Relaxed structures from a DFT study of PH3 adsorbed on Rh(100)

They can include metastable forms and reference structures, such as a clean host or a free molecule. Learned potentials proposed many of the starting structures, and made any amorphous part.

A slab (H3PRh80), relaxed in rev-vdW-DF2 with the first 48 atoms held:
84
Lattice="10.7803 0 0 0 10.7803 0 0 0 25" pbc="T T F"
Rh 0 0 6
Rh 2.695 0 6
Rh 5.39 0 6
Rh 8.085 0 6
Rh 0 2.695 6
Rh 2.695 2.695 6
Rh 5.39 2.695 6
Rh 8.085 2.695 6
Rh 0 5.39 6
Rh 2.695 5.39 6
Rh 5.39 5.39 6
Rh 8.085 5.39 6
Rh 0 8.085 6
Rh 2.695 8.085 6
Rh 5.39 8.085 6
Rh 8.085 8.085 6
Rh 1.347 1.347 7.906
Rh 4.043 1.347 7.906
Rh 6.738 1.347 7.906
Rh 9.433 1.347 7.906
Rh 1.347 4.043 7.906
Rh 4.043 4.043 7.906
Rh 6.738 4.043 7.906
Rh 9.433 4.043 7.906
Rh 1.347 6.738 7.906
Rh 4.043 6.738 7.906
Rh 6.738 6.738 7.906
Rh 9.433 6.738 7.906
Rh 1.347 9.433 7.906
Rh 4.043 9.433 7.906
Rh 6.738 9.433 7.906
Rh 9.433 9.433 7.906
Rh 0 0 9.811
Rh 2.695 0 9.811
Rh 5.39 0 9.811
Rh 8.085 0 9.811
Rh 0 2.695 9.811
Rh 2.695 2.695 9.811
Rh 5.39 2.695 9.811
Rh 8.085 2.695 9.811
Rh 0 5.39 9.811
Rh 2.695 5.39 9.811
Rh 5.39 5.39 9.811
Rh 8.085 5.39 9.811
Rh 0 8.085 9.811
Rh 2.695 8.085 9.811
Rh 5.39 8.085 9.811
Rh 8.085 8.085 9.811
Rh 1.344 1.347 11.735
Rh 4.046 1.347 11.735
Rh 6.739 1.347 11.738
Rh 9.431 1.346 11.739
Rh 1.347 4.043 11.732
Rh 4.043 4.043 11.732
Rh 6.739 4.04 11.736
Rh 9.432 4.04 11.736
Rh 1.348 6.738 11.732
Rh 4.042 6.738 11.731
Rh 6.738 6.74 11.735
Rh 9.432 6.741 11.735
Rh 1.345 9.434 11.736
Rh 4.045 9.434 11.735
Rh 6.737 9.432 11.738
Rh 9.432 9.433 11.738
Rh 0.005 0.001 13.555
Rh 2.696 0 13.554
Rh 5.385 0.002 13.555
Rh 0.003 2.698 13.557
Rh 2.695 2.694 13.557
Rh 5.387 2.698 13.557
Rh 8.086 2.701 13.555
Rh 2.695 5.391 13.556
Rh 5.391 5.391 13.557
Rh 8.085 5.392 13.554
Rh 10.779 5.391 13.557
Rh 0.003 8.083 13.557
Rh 2.695 8.086 13.557
Rh 5.387 8.082 13.556
Rh 8.086 8.081 13.555
Rh 8.086 0.001 13.661
P 8.011 10.657 15.882
H 7.035 9.842 16.519
H 7.79 1.076 16.616
H 9.158 10.195 16.584

A slab (H3PRh80), relaxed in rev-vdW-DF2 with the first 48 atoms held:
84
Lattice="10.7803 0 0 0 10.7803 0 0 0 25" pbc="T T F"
Rh 0 0 6
Rh 2.695 0 6
Rh 5.39 0 6
Rh 8.085 0 6
Rh 0 2.695 6
Rh 2.695 2.695 6
Rh 5.39 2.695 6
Rh 8.085 2.695 6
Rh 0 5.39 6
Rh 2.695 5.39 6
Rh 5.39 5.39 6
Rh 8.085 5.39 6
Rh 0 8.085 6
Rh 2.695 8.085 6
Rh 5.39 8.085 6
Rh 8.085 8.085 6
Rh 1.347 1.347 7.906
Rh 4.043 1.347 7.906
Rh 6.738 1.347 7.906
Rh 9.433 1.347 7.906
Rh 1.347 4.043 7.906
Rh 4.043 4.043 7.906
Rh 6.738 4.043 7.906
Rh 9.433 4.043 7.906
Rh 1.347 6.738 7.906
Rh 4.043 6.738 7.906
Rh 6.738 6.738 7.906
Rh 9.433 6.738 7.906
Rh 1.347 9.433 7.906
Rh 4.043 9.433 7.906
Rh 6.738 9.433 7.906
Rh 9.433 9.433 7.906
Rh 0 0 9.811
Rh 2.695 0 9.811
Rh 5.39 0 9.811
Rh 8.085 0 9.811
Rh 0 2.695 9.811
Rh 2.695 2.695 9.811
Rh 5.39 2.695 9.811
Rh 8.085 2.695 9.811
Rh 0 5.39 9.811
Rh 2.695 5.39 9.811
Rh 5.39 5.39 9.811
Rh 8.085 5.39 9.811
Rh 0 8.085 9.811
Rh 2.695 8.085 9.811
Rh 5.39 8.085 9.811
Rh 8.085 8.085 9.811
Rh 1.347 1.348 11.732
Rh 4.043 1.347 11.732
Rh 6.739 1.345 11.736
Rh 9.431 1.345 11.736
Rh 1.348 4.042 11.731
Rh 4.042 4.043 11.732
Rh 6.738 4.045 11.735
Rh 9.432 4.045 11.735
Rh 1.346 6.739 11.736
Rh 4.045 6.739 11.736
Rh 6.738 6.738 11.738
Rh 9.434 6.737 11.738
Rh 1.345 9.433 11.735
Rh 4.046 9.432 11.735
Rh 6.74 9.431 11.739
Rh 9.431 9.431 11.738
Rh 0.003 0.003 13.557
Rh 5.387 0.003 13.557
Rh 8.085 0.005 13.555
Rh -0.001 2.695 13.557
Rh 2.695 2.695 13.556
Rh 5.391 2.695 13.557
Rh 8.085 2.697 13.554
Rh 0.003 5.387 13.556
Rh 2.695 5.391 13.557
Rh 5.387 5.387 13.557
Rh 8.085 5.385 13.555
Rh 0.005 8.087 13.555
Rh 2.695 8.085 13.554
Rh 5.385 8.087 13.555
Rh 2.695 10.779 13.557
Rh 8.085 8.086 13.661
P 8.141 7.932 15.882
H 9.171 7.187 16.519
H 7.026 7.376 16.567
H 8.264 9.135 16.631
